r²SCAN+rVV10 run on CrSeBr (chromium selenide bromide) in No. 59 finished: formation energy = -0.94 eV per atom
r2SCAN run on Co1 Ni7 Si8 in No. 2, fluorine at an interstitial site (F_i) finished: volume that one added F atom takes up = 15.4 Å³, change of the cell's net moment with one F atom added = 0.00 μB
r2SCAN run on Hf2Ni7 in C2/m, (021) surface, no spin finished: surface energy = 2.55 J/m²
r²SCAN+rVV10 run on TlGaSe2 (thallium gallium diselenide) in No. 140 finished: shear modulus = 18 GPa, Young's modulus = 46 GPa
r²SCAN+rVV10 run on V2C (divanadium carbide) in No. 164, (0001) slab finished: surface energy = 3.26 J/m²
r2SCAN run on MgNi2Si2 in Cmcm finished: net magnetic moment = 0.00 μB per atom
r²SCAN+rVV10 run on Zr4NbTe4 in I4/m finished: shear modulus = 32 GPa, Young's modulus = 84 GPa
r2SCAN run on Co1 Mg1 Ni1 in No. 74 finished: volume = 13.2 Å³ per atom
r2SCAN run on Mo1 N2 Sc1 in No. 166 finished: shear modulus = 170 GPa, Young's modulus = 417 GPa
r2SCAN run on Ba2CaSi4B2O14 in I-42m, (103) surface finished: surface energy = 1.25 J/m²
r²SCAN+rVV10 run on Sc3Cu2Ag in P4/mmm, (110) surface finished: work function = 3.67 eV
r2SCAN run on Ca2 Nd1 O6 Sb1 in No. 14 finished: density = 5.35 g/cm³
r2SCAN run on SnGe2O6 in C2/c finished: formation energy = -1.76 eV per atom
r²SCAN+rVV10 run on O3 Si1 Sn1 in No. 13 finished: net magnetic moment = 0.00 μB per atom
r2SCAN run on Sn3 Te4 in No. 12 finished: net magnetic moment = 0.00 μB per atom
r2SCAN run on Au2 Ga1 in No. 36, (111) slab finished: surface energy = 0.69 J/m²
HSE06 run on O8 Ta2 V1 Zn2 in No. 15 finished: calculated least direct gap = 2.14 eV, calculated band gap with spin-orbit coupling = 2.08 eV
r2SCAN run on Mn4Si7 in P-4c2, interstitial N finished: volume that one added N atom takes up = 9.4 Å³, change of the cell's net moment with one N atom added = 1 μB
HSEsol run on cubic antiperovskite Sr3SnO finished: volume = 26.4 Å³ per atom
r²SCAN+rVV10 run on Ba1 Na1 Sn1 in No. 62 (remark: with most of the surface rearranged) finished: mean surface energy of the equilibrium shape = 0.44 J/m², share of the equilibrium shape on its main form of face = 25 %, flatness of the equilibrium shape = 1.155, elongation of the equilibrium shape = 1.02, sphericity of the equilibrium shape = 0.93, formation energy of a 5 nm particle = -0.361 eV per atom
RPBE run on Co3 Fe2 Ge1 in No. 65, (010) slab, slab: large finished: adsorption energy of O by RPBE = -0.424 eV
r2SCAN run on corundum (alumina), neutral missing aluminum atom (v_Al) finished: change of the net moment by a vacancy = 3 μB
r2SCAN run on Ir3 Rh7 in No. 12 finished: volume = 13.8 Å³ per atom
r2SCAN run on Gd5 O12 Ru2 in No. 12, (11-2) slab finished: surface energy = 1.03 J/m²